Relaxed structures from a DFT study of the reaction In-O + CH3OH → In-OCH3 + H-O of one molecule with one In-O bond in amorphous In2O3

They can include metastable forms, forms that only their symmetry keeps from distorting, and reference structures, such as a clean host or a free molecule. Many lattices were held, and may come from another functional. Learned potentials proposed many of the starting structures, and made any amorphous part.

A cell of the film after the gas was taken out (42 In and 63 O atoms), relaxed in r2SCAN+rVV10:
105
Lattice="11.1558 -0.2414 0.0175 -0.2444 11.0347 -0.1918 0.016 -0.192 11.0832" pbc="T T T"
In 1.187 3.083 -0.032
O 2.625 10.453 0.203
In 4.419 0.98 0.314
O 10.469 3.579 0.32
O 7.795 5.576 0.265
O 0.409 1.054 0.416
O 2.468 7.443 0.44
In 6.562 9.553 0.498
In 9.66 10.568 0.71
O 5.08 8.044 0.753
In 6.556 3.94 0.863
O 2.147 4.668 1.07
In 8.83 7.258 1.051
O 2.772 2.097 1.196
In 0.825 6.345 1.378
O 5.087 10.686 1.428
O 5.463 2.331 1.628
O 8.27 9.239 1.749
O 4.955 5.148 1.828
In 1.751 0.449 2.011
O 9.188 1.177 2.116
In 9.555 3.219 2.135
In 3.585 8.502 2.175
O 10.551 7.356 2.327
In 3.743 3.493 2.399
O 10.886 10.266 2.503
O 7.712 3.97 2.668
O 10.97 4.678 2.84
O 8.013 6.781 2.972
O 1.887 7.425 3.078
O 2.563 10.168 3.112
In 5.808 0.765 3.262
In 6.097 6.105 3.433
In 0.508 8.927 3.571
O 4.463 7.396 3.774
O 6.147 9.866 3.839
In 10.202 0.777 3.893
In 7.998 8.825 3.874
O 1.138 1.665 3.97
O 2.767 4.321 4.031
O 4.118 1.865 4.067
In 9.98 6.147 4.068
O 9.812 2.789 4.409
In 0.726 3.816 4.464
O 6.969 1.525 4.696
In 7.61 3.482 4.721
In 2.711 6.405 4.69
O 5.767 4.579 4.84
O 9.856 8.13 4.849
In 2.71 0.546 5.041
O 8.919 10.597 4.997
O 6.846 7.485 5.203
O 0.656 5.945 5.298
In 5.168 8.851 5.371
O 0.942 9.93 5.361
O 8.837 5.163 5.547
In 4.11 3.441 5.555
O 3.753 10.47 6.095
O 3.583 7.728 6.283
In 7.651 0.574 6.408
O 3.032 5.174 6.473
In 10.101 9.539 6.5
O 0.483 3.56 6.571
O 2.8 2.056 6.696
O 7.932 2.796 6.739
In 7.914 6.561 6.774
In 2.134 9.153 6.938
O 6.281 9.851 6.895
In 9.646 3.828 7.066
In 4.534 6.181 7.45
O 4.975 3.898 7.487
In 1.235 5.521 7.512
In 0.696 1.797 7.646
O 9.13 8.02 7.731
O 0.429 10.764 7.707
O 9.007 -0.296 7.889
O 6.304 7.174 7.918
O 1.139 7.612 7.967
In 4.991 -0.117 8.225
O 6.761 1.153 8.287
O 10.463 5.306 8.353
O 7.837 5.024 8.473
In 3.407 2.982 8.608
In 6.62 3.235 8.551
In 7.445 9.213 8.62
O 10.136 2.394 8.669
O 2.923 9.843 8.715
In 10.594 7.415 9.199
O 2.233 4.547 9.308
In 8.658 1.151 9.437
O 1.809 1.772 9.403
O 4.269 6.725 9.425
O 4.561 1.538 9.512
O 5.497 9.729 9.684
In 1.159 10.69 9.756
In 6.489 6.25 9.873
In 9.357 4.473 10.06
O 5.371 4.379 10.21
In 3.7 8.582 10.24
O 7.815 2.859 10.343
O 7.709 7.893 10.334
O 10.772 9.13 10.356
O 8.041 10.587 10.455
O 10.433 6.21 10.914
In 3.593 5.456 10.961

A cell of the film with the gas or its products, at a minimum along the reaction's path (1 C, 4 H, 42 In and 64 O atoms), relaxed in r2SCAN+rVV10:
111
Lattice="11.0326 0.1189 -0.1211 0.1202 11.4034 -0.1366 -0.1226 -0.1391 10.7845" pbc="T T T"
O 10.559 0.162 0.058
O 0.755 5.118 0.067
In 5 6.318 0.291
O 1.375 7.65 0.273
In 0.582 9.637 0.382
O 4.062 2.75 0.541
O 6.187 4.472 0.556
O 4.338 11.225 0.581
O 10.103 3.342 0.681
In 2.529 4.181 0.684
In 8.304 2.409 0.865
O 9.742 8.806 0.937
O 6.831 7.225 0.975
O 7.135 10.157 1.009
O 4.247 8.22 1.117
In 0.316 1.61 1.294
O 6.614 1.373 1.537
O 9.395 6.111 1.471
O 3.53 5.708 1.874
In 5.484 2.97 2.144
In 2.336 7.56 2.154
O 1.791 9.649 2.249
O 9.507 1.174 2.291
O 1.403 3.418 2.271
In 10.844 4.861 2.254
In 7.384 5.561 2.302
In 6.017 8.725 2.307
In 8.573 10.787 2.408
In 3.476 11.127 2.468
O 7.95 3.554 2.596
O 1.538 0.874 2.764
In 9.691 7.898 2.924
O 4.253 1.633 3.293
O 0.564 6.773 3.255
O 7.832 8.987 3.383
O 5.091 10.167 3.512
O 5.851 7.022 3.554
O 5.742 4.337 3.69
O 10.178 9.901 3.787
In 2.381 2.532 3.891
In 4.215 5.763 3.949
O 8.469 6.431 3.909
In 9.062 2.351 4.049
In 0.912 10.792 4.002
O 10.342 4.064 4.103
O 3.114 7.589 4.179
O 7.751 0.498 4.282
O 2.545 4.586 4.503
In 5.702 0.601 4.6
O 2.841 11.082 4.611
O 10.56 1.073 5.024
In 7.143 7.654 5.105
In 3.88 9.374 5.245
In 9.298 5.3 5.425
In 1.34 7.087 5.351
In 9.214 10.848 5.555
O 8.253 3.282 5.837
In 6.28 4.033 5.798
O 2.255 2.207 5.941
O 5.268 2.218 5.854
H 0.604 4.089 5.899
O 10.376 7.12 5.85
O 4.702 5.346 6.133
O 1.945 8.964 6.12
O 5.157 10.924 6.246
O 5.45 8.323 6.333
O 8.248 9.02 6.287
In 2.887 4.227 6.511
O 7.54 5.933 6.466
H 10.298 3.563 6.704
C 0.139 4.111 6.893
In 0.606 1.27 6.965
O 10.815 10.813 6.979
In 3.954 1.183 7.095
H 10.865 5.255 7.054
O 2.341 6.164 7.063
O 7.867 0.363 7.188
In 4.413 6.936 7.504
In 6.676 10.032 7.456
In 9.675 8.055 7.688
In 8.049 2.349 7.91
O 1.005 3.662 7.918
O 2.257 0.354 7.997
In 1.549 9.72 7.996
O 6.326 3.686 8.064
O 3.488 3.1 8.188
O 10.171 1.823 8.292
H 2.593 3.11 8.583
In 7.397 5.508 8.577
O 10.875 6.452 8.571
O 3.084 8.107 8.694
In 9.648 11.272 8.838
O 8.84 4.094 8.889
O 8.292 9.723 8.853
O 10.924 9.156 8.971
O 5.677 6.568 9.104
O 4.835 1.139 9.158
In 1.809 6.402 9.208
O 8.517 7.096 9.3
O 5.741 9.667 9.363
In 10.74 3.574 9.509
In 5.044 3.317 9.648
O 7.781 1.262 9.836
O 3.409 5.16 9.885
O 2.1 10.331 10.03
In 2.897 0.864 10.118
In 3.885 9.258 10.234
O 1.406 2.25 10.419
In 7.59 8.554 10.424
In 6.067 0.118 10.602
In 10.244 6.761 10.573

A cell of the film after the reaction (1 C, 4 H, 42 In and 64 O atoms), relaxed in r2SCAN+rVV10:
111
Lattice="11.0326 0.1189 -0.1211 0.1202 11.4034 -0.1366 -0.1226 -0.1391 10.7845" pbc="T T T"
In 10.424 6.782 -0.135
O 10.756 11.439 -0.105
In 5.005 6.261 0.276
O 1.48 7.595 0.294
In 0.673 9.535 0.378
O 4.071 2.703 0.538
O 6.195 4.41 0.555
O 0.751 5.121 0.581
O 4.344 11.16 0.552
O 10.143 3.253 0.658
In 2.548 4.147 0.721
In 8.305 2.44 0.845
O 6.866 7.175 0.925
O 9.833 8.697 0.868
O 7.219 10.112 0.987
O 4.283 8.18 1.072
In 0.348 1.538 1.295
O 9.372 6.062 1.549
O 6.654 1.338 1.556
O 3.603 5.646 1.904
In 5.499 2.926 2.151
In 2.379 7.455 2.175
O 9.519 1.142 2.284
O 1.453 3.241 2.307
In 10.892 4.777 2.308
In 7.403 5.535 2.334
In 6.052 8.661 2.256
O 1.84 9.532 2.283
In 8.58 10.776 2.449
In 3.493 11.035 2.449
O 7.958 3.522 2.613
O 1.527 0.715 2.772
In 9.704 7.855 2.904
O 4.296 1.545 3.264
O 0.572 6.764 3.328
O 7.855 8.932 3.342
O 5.889 6.934 3.503
O 5.138 10.085 3.486
O 5.748 4.259 3.723
O 10.193 9.853 3.814
In 2.427 2.396 3.901
In 4.229 5.683 3.976
O 8.503 6.412 3.967
In 9.078 2.291 4.058
O 10.325 4.011 4.125
In 0.997 10.635 4.092
O 3.16 7.518 4.216
O 7.777 0.456 4.326
O 2.539 4.505 4.498
In 5.708 0.519 4.591
O 2.948 11.06 4.599
O 10.599 0.975 5.115
In 7.14 7.61 5.083
In 3.91 9.313 5.229
In 1.323 7.068 5.346
In 9.284 5.245 5.464
In 9.259 10.829 5.607
H 0.501 3.753 5.82
In 6.274 3.967 5.81
O 2.325 2.112 5.937
O 5.329 2.124 5.861
O 8.262 3.232 5.856
O 1.797 9.054 5.93
O 10.401 6.986 6.024
O 4.674 5.257 6.141
O 8.231 9.007 6.248
O 5.465 8.248 6.302
O 5.175 10.849 6.261
In 2.828 4.174 6.514
O 7.514 5.878 6.488
H 10.196 3.637 6.817
C 0.162 3.977 6.838
In 0.62 1.263 7.047
H 0.099 5.058 7.014
O 2.32 6.16 7.044
In 3.98 1.138 7.091
O 7.871 0.319 7.239
O 10.758 10.717 7.191
In 4.469 6.838 7.489
In 6.708 9.99 7.461
In 9.637 8.094 7.662
O 1.015 3.414 7.817
In 8.017 2.334 7.918
In 1.587 9.682 7.923
O 2.275 0.299 7.989
O 6.301 3.649 8.045
O 3.506 3.086 8.204
O 10.126 1.857 8.309
O 3.2 8.171 8.536
H 2.631 3.101 8.639
In 7.43 5.457 8.606
O 8.486 9.618 8.838
O 10.968 5.741 8.862
O 0.291 8.355 8.912
In 9.562 11.384 8.907
O 8.706 3.963 9.118
O 5.715 6.521 9.105
In 1.769 6.569 9.124
O 4.837 1.078 9.163
O 8.646 7.027 9.258
O 5.861 9.617 9.368
In 10.763 3.69 9.521
In 5.06 3.259 9.652
O 7.76 1.2 9.858
O 3.329 5.209 9.889
O 2.119 10.252 9.987
In 2.885 0.827 10.111
In 3.947 9.209 10.177
O 1.413 2.25 10.384
In 7.699 8.488 10.423
In 6.07 0.077 10.643

A cell of the film after the gas was taken out (42 In and 63 O atoms), relaxed in r2SCAN+rVV10:
105
Lattice="11.0326 0.1189 -0.1211 0.1202 11.4034 -0.1366 -0.1226 -0.1391 10.7845" pbc="T T T"
O 10.561 0.162 0.014
O 9.914 3.389 0.217
In 5.076 6.305 0.32
O 1.286 7.541 0.357
In 0.558 9.616 0.386
O 3.934 2.817 0.505
O 4.326 11.301 0.577
In 2.394 4.203 0.708
O 6.288 4.441 0.688
In 8.187 2.605 0.862
O 6.871 7.244 1.028
O 7.062 10.211 1.036
O 4.256 8.196 1.14
O 9.652 9.057 1.103
In 0.134 1.731 1.196
O 6.578 1.541 1.543
O 9.533 6.191 1.52
O 3.526 5.657 1.889
In 5.256 3.005 2.102
O 9.44 1.243 2.24
In 2.338 7.537 2.199
O 1.797 9.639 2.199
O 1.057 3.549 2.25
In 8.636 10.749 2.339
In 7.398 5.565 2.413
In 6.011 8.735 2.356
In 3.45 11.187 2.452
O 1.465 0.935 2.63
O 8.575 3.791 2.641
In 10.562 4.928 2.841
In 9.689 7.894 2.969
O 4.14 1.683 3.334
O 0.578 6.788 3.39
O 7.822 8.935 3.435
O 5.059 10.202 3.508
O 5.891 4.291 3.628
O 5.926 6.96 3.566
In 2.156 2.567 3.838
O 10.175 9.839 3.809
In 0.859 10.791 3.826
In 4.264 5.739 3.946
O 8.664 6.266 4.021
In 9.106 2.31 4.107
O 7.742 0.447 4.239
O 3.153 7.571 4.195
O 2.621 4.529 4.437
In 5.694 0.628 4.604
O 2.742 11.05 4.558
O 10.591 3.941 4.683
O 10.52 0.941 4.93
In 7.241 7.559 5.119
In 3.874 9.403 5.249
In 1.338 7.084 5.425
In 9.168 10.752 5.518
O 8.161 3.141 5.803
In 6.292 4.044 5.783
O 2.091 2.218 5.891
O 5.273 2.238 5.869
In 9.445 5.14 5.965
O 10.383 7.074 5.952
O 4.7 5.33 6.105
O 2.033 8.897 6.21
O 5.474 8.319 6.315
O 8.246 8.961 6.316
O 5.114 10.959 6.251
In 2.88 4.164 6.464
O 7.473 5.881 6.47
In 0.609 1.073 6.806
O 10.766 10.712 6.968
In 3.925 1.254 7.132
O 2.338 6.078 7.073
O 7.877 0.285 7.193
In 4.45 6.922 7.494
In 6.642 9.98 7.451
In 8.05 2.304 7.819
In 9.684 8.091 7.751
O 2.238 0.285 7.951
In 1.568 9.681 8.042
O 10.228 1.827 8.091
O 3.279 3.069 8.121
O 9.184 4.316 8.072
O 6.436 3.683 8.216
O 10.922 6.538 8.498
In 7.446 5.506 8.576
O 3.145 8.07 8.742
In 9.617 11.259 8.828
O 8.306 9.635 8.856
O 10.939 9.182 9.026
O 5.722 6.555 9.1
O 4.791 1.202 9.181
In 10.783 3.492 9.224
In 1.862 6.407 9.181
O 8.557 7.016 9.437
O 5.744 9.749 9.362
In 4.802 3.41 9.507
O 7.816 1.284 9.795
O 3.498 5.181 9.933
In 2.827 0.891 10.066
O 2.126 10.298 10.052
O 0.781 4.865 10.344
In 3.935 9.285 10.272
O 1.308 2.218 10.397
In 10.324 6.509 10.532
In 7.698 8.575 10.534
In 6.059 0.2 10.604

A cell of the film with the gas or its products, at a minimum along the reaction's path (1 C, 4 H, 42 In and 64 O atoms), relaxed in r2SCAN+rVV10:
111
Lattice="11.0114 0.0667 -0.1634 0.0667 11.1429 -0.1316 -0.1634 -0.1316 11.095" pbc="T T T"
O 6.24 5.693 -0.14
O 4.003 3.553 0.14
O 6.604 10.228 0.187
In 4.479 9.825 0.282
O 0.265 7.804 0.434
In 6.174 3.773 0.62
O 0.644 10.529 0.585
In 7.649 0.831 0.694
In 9.708 3.405 0.743
O 3.099 8.298 0.742
In 4.508 6.387 1.054
O 3.245 0.475 1.153
O 0.811 2.275 1.222
In 2.06 4.004 1.268
In 10.062 6.56 1.367
O 8.953 10.039 1.433
In 7.326 8.743 1.52
O 6.288 2.03 1.881
In 1.415 9.085 1.885
O 9.181 1.695 1.953
O 11.005 4.74 1.963
O 2.72 5.827 2.085
O 5.777 7.556 2.236
O 5.357 10.157 2.332
O 5.473 4.843 2.377
O 8.476 7.221 2.585
In 4.557 0.958 2.655
O 2.98 2.797 2.792
O 8.248 4.372 2.754
In 1.495 1.287 3.026
O 0.15 7.582 3.125
In 9.549 11.095 3.061
O 0.568 10.546 3.325
In 6.897 6.005 3.503
O 2.649 8.569 3.551
In 4.721 8.794 3.719
In 7.287 2.761 3.766
In 4.401 3.87 3.841
In 10.152 4.274 3.794
In 1.823 6.505 3.887
O 3.003 0.154 4.107
O 5.26 1.994 4.295
O 0.393 2.52 4.434
In 9.57 7.929 4.35
O 8.528 9.695 4.378
O 8.344 1.15 4.517
O 5.37 7.026 4.801
O 3.033 4.919 4.921
O 6.25 4.307 5.092
In 1.607 9.706 5.124
O 0.341 5.459 5.165
O 8.103 6.683 5.285
O 5.603 9.859 5.324
O 8.961 3.62 5.358
In 7.405 10.969 5.743
In 4.219 0.566 5.755
In 9.967 1.796 5.808
O 2.255 7.454 5.816
In 1.607 3.672 5.928
O 10.799 8.523 5.963
O 0.234 0.014 6.17
In 3.934 6.296 6.234
In 6.607 7.988 6.304
O 2.983 2.167 6.48
O 5.996 1.255 6.598
In 8.288 5.062 6.681
O 2.913 10.402 6.726
In 5.694 3.266 6.933
In 0.688 6.757 7.084
O 8.847 0.706 7.249
O 0.249 2.684 7.294
O 7.63 9.469 7.331
O 4.793 7.783 7.397
In 10.09 10.016 7.374
In 1.62 0.937 7.64
O 1.814 4.917 7.705
O 4.727 5.028 7.662
O 10.074 5.627 7.833
O 7.552 3.52 7.919
O 7.322 6.562 7.985
H 5.019 0.751 8.33
In 3.392 9.043 8.287
H 6.692 0.426 8.573
O 1.71 7.843 8.601
O 4.578 2.726 8.708
O 9.788 8.527 8.819
O 0.454 10.937 8.777
In 8.404 1.899 8.951
In 0.164 3.975 8.956
C 5.716 0.374 9.065
In 5.52 6.452 9.13
H 5.461 10.48 9.075
In 3.197 4.251 9.223
H 5.318 2.597 9.336
O 1.943 2.166 9.45
In 8.947 6.633 9.361
In 7.203 9.351 9.411
O 3.339 10.558 9.665
O 5.248 8.44 9.79
O 10.175 2.548 9.858
O 8.544 -0.047 10.015
O 3.629 6.117 10.108
O 5.674 1.109 10.261
In 3.584 1.41 10.516
O 1.332 4.822 10.486
In 1.743 6.967 10.457
In 0.551 0.918 10.62
In 9.905 9.46 10.699
O 7.699 2.707 10.85
O 9.414 5.234 10.812
O 8.131 7.965 10.775

A cell of the film with the gas or its products, at a minimum along the reaction's path (1 C, 4 H, 42 In and 64 O atoms), relaxed in r2SCAN+rVV10:
111
Lattice="11.0114 0.0667 -0.1634 0.0667 11.1429 -0.1316 -0.1634 -0.1316 11.095" pbc="T T T"
O 6.227 5.8 -0.047
O 3.976 3.642 0.228
In 4.408 9.926 0.214
O 6.587 10.124 0.225
O 0.229 7.79 0.409
O 0.654 10.485 0.594
In 7.617 0.713 0.72
In 6.109 3.887 0.715
O 3.071 8.352 0.719
In 9.767 3.368 0.788
O 3.192 0.665 0.936
In 4.442 6.466 1.093
O 0.798 2.296 1.296
In 2.088 4.019 1.295
In 10.092 6.529 1.36
In 7.375 8.605 1.432
O 8.97 9.968 1.381
O 9.151 1.643 1.827
O 6.274 2.053 1.799
In 1.384 9.056 1.907
O 11.001 4.738 2.013
O 2.65 5.894 2.083
O 5.12 10.247 2.249
O 5.772 7.606 2.258
In 4.436 1.07 2.537
O 5.389 4.895 2.47
O 8.479 7.144 2.575
O 8.184 4.312 2.732
O 2.953 2.833 2.866
In 9.517 11.037 3.015
In 1.434 1.336 3.111
O 0.137 7.585 3.119
O 0.529 10.556 3.331
In 6.864 6.001 3.53
O 2.633 8.571 3.565
In 4.713 8.851 3.683
In 7.233 2.75 3.832
In 10.09 4.321 3.818
In 1.803 6.515 3.922
In 4.391 3.859 3.967
O 2.945 0.186 4.077
O 5.246 1.954 4.214
In 9.558 7.902 4.345
O 8.477 9.648 4.328
O 8.352 1.119 4.451
O 0.339 2.564 4.457
O 5.359 7.044 4.791
O 2.984 4.935 4.957
In 1.609 9.718 5.117
O 6.21 4.266 5.186
O 0.287 5.487 5.19
O 8.908 3.586 5.333
O 8.104 6.64 5.28
O 5.58 9.88 5.292
In 4.2 0.605 5.705
In 7.383 10.946 5.697
In 9.961 1.772 5.766
O 2.245 7.456 5.841
O 10.791 8.514 5.936
In 1.56 3.689 5.97
O 0.247 0.006 6.185
In 3.939 6.307 6.241
In 6.613 7.962 6.288
O 2.909 2.149 6.449
O 6 1.283 6.516
In 8.285 5.025 6.695
O 2.913 10.418 6.695
In 0.671 6.768 7.115
O 8.848 0.631 7.166
In 5.718 3.24 7.164
O 0.177 2.672 7.313
O 7.639 9.437 7.306
O 4.813 7.801 7.378
In 10.111 9.982 7.355
In 1.605 0.924 7.672
O 1.796 4.929 7.725
O 4.763 5.086 7.687
O 7.683 3.438 7.915
O 10.083 5.578 7.855
O 7.325 6.53 8
H 5.077 0.899 8.296
In 3.409 9.063 8.251
H 6.748 0.476 8.467
O 1.719 7.882 8.594
O 4.572 2.799 8.834
O 9.869 8.461 8.773
H 5.483 10.495 8.797
O 0.342 11.02 8.83
C 5.773 0.392 8.949
In 8.606 1.8 8.872
In 0.203 3.921 9.003
In 3.232 4.305 9.216
In 5.522 6.487 9.162
O 1.897 2.216 9.45
In 8.971 6.582 9.357
In 7.15 9.349 9.38
O 3.319 10.658 9.547
O 5.177 8.497 9.746
O 8.554 11.049 9.856
O 10.193 2.515 9.965
O 3.625 6.16 10.124
O 5.754 0.934 10.238
In 3.734 1.57 10.324
H 6.647 2.144 10.27
In 1.73 6.992 10.442
O 1.306 4.855 10.521
O 7.46 2.657 10.621
In 9.937 9.474 10.611
In 0.79 0.883 10.726
O 8.125 7.949 10.674
O 9.316 5.164 10.873

A cell of the film after the reaction (1 C, 4 H, 42 In and 64 O atoms), relaxed in r2SCAN+rVV10:
111
Lattice="11.0114 0.0667 -0.1634 0.0667 11.1429 -0.1316 -0.1634 -0.1316 11.095" pbc="T T T"
O 9.358 5.409 -0.137
O 6.093 5.862 0.021
O 3.754 3.839 0.304
O 0.202 7.861 0.399
In 4.424 9.838 0.403
In 7.307 0.894 0.504
In 5.918 3.905 0.531
O 6.61 10.094 0.478
O 3.153 0.526 0.742
In 9.673 3.31 0.784
O 2.976 8.343 0.778
O 0.67 10.597 0.788
O 5.59 1.899 1.051
O 0.746 2.254 1.248
In 4.32 6.433 1.155
In 1.921 4.065 1.331
In 7.402 8.319 1.283
O 9.185 9.423 1.313
In 10.201 6.512 1.387
O 8.983 1.412 1.622
In 1.303 9.024 1.976
O 10.87 4.621 2.064
O 2.605 5.861 2.225
O 5.687 7.638 2.226
O 4.848 10.309 2.373
In 4.184 1.111 2.473
O 5.437 4.867 2.454
O 8.464 6.945 2.575
In 9.34 10.869 2.776
O 2.856 2.828 2.863
In 1.241 1.308 3.054
O 8.141 4.071 3.075
O 0.167 7.506 3.171
O 0.371 10.555 3.473
In 6.914 5.851 3.604
O 2.663 8.598 3.618
In 4.811 8.823 3.753
O 5.329 1.991 3.93
In 4.389 3.856 3.894
In 10.057 4.277 3.962
In 1.862 6.539 4.048
O 2.798 0.373 4.141
O 8.346 9.497 4.18
In 9.539 7.841 4.32
O 8.569 1.01 4.421
O 0.402 2.558 4.522
In 7.272 2.677 4.484
O 5.5 7.066 4.854
O 3.079 4.923 5.01
In 1.773 9.847 5.077
O 5.604 10.103 5.191
O 0.371 5.401 5.25
O 8.249 6.456 5.327
O 6.136 4.307 5.371
In 4.382 0.729 5.553
O 9.043 3.414 5.613
In 10.188 1.555 5.746
In 7.499 10.813 5.658
O 2.371 7.415 5.943
In 1.688 3.657 6.012
O 10.745 8.396 5.951
O 6.337 1.568 6.209
In 4.08 6.247 6.31
O 0.59 11.039 6.341
In 6.805 7.724 6.417
O 3.265 2.269 6.576
O 3.192 10.431 6.551
In 8.435 4.879 6.896
O 8.987 0.392 7.053
In 0.733 6.711 7.114
O 0.367 2.538 7.342
O 7.527 9.391 7.338
In 5.807 3.264 7.41
In 10.313 9.825 7.424
O 4.929 7.774 7.469
In 1.926 0.967 7.729
H 5.456 10.626 7.709
O 1.858 4.918 7.772
O 4.758 5.054 7.846
H 4.754 1.102 8.049
O 10.161 5.603 7.956
O 7.341 6.304 7.992
H 6.507 0.83 8.092
O 7.824 3.262 8.216
In 3.38 9.142 8.198
C 5.542 0.427 8.398
O 1.581 8.08 8.556
In 9.018 1.486 8.804
O 9.745 8.504 8.924
In 0.307 3.919 9.025
O 10.786 0.034 9.124
O 2.774 10.987 9.19
In 3.286 4.354 9.336
In 5.554 6.659 9.284
O 5.031 3.014 9.36
In 8.944 6.64 9.423
In 6.882 9.561 9.399
O 2.072 2.405 9.48
O 4.844 8.792 9.721
O 5.515 0.264 9.787
H 7.623 3.261 9.918
O 8.321 11.072 9.868
O 10.23 2.632 9.969
O 3.577 6.297 10.099
O 7.409 7.756 10.304
In 3.934 1.596 10.403
In 1.674 7.095 10.387
O 1.18 5.007 10.599
In 9.993 9.722 10.585
In 1.085 0.808 10.718
O 7.576 2.907 10.861
